DFT results

CsGeOF (Pna21), (010) surface by r²SCAN => surface energy 0.22 J/m2
Cu₃AsS₄ (210) surface (#31) by r2SCAN+rVV10 => surface energy 0.46 J/m2
Zr₂(OH)₂C (0001) surface (#166) by r2SCAN+D4 => surface energy 0.24 J/m2
Sr₃Ni₃GeP₂ (100) surface (#36), spin polarization neglected by r²SCAN => surface energy 0.72 J/m2